Calculated properties

one additional F atom incorporated in an amorphous Ta₂N matrix, in one cell, at the highest saddle of the easiest endless path, with nearby atoms Ta 2.08, Ta 2.10, Ta 2.12, N 2.38, Ta 2.54 Å away, without zero-point energy / r2SCAN meta-GGA (remark: not checked against measurements; for H in metallic glasses such barriers are mostly above the measured ones; a learned potential made the glass) / activation energy of permeation (per atom, from F2 gas): -1.20 eV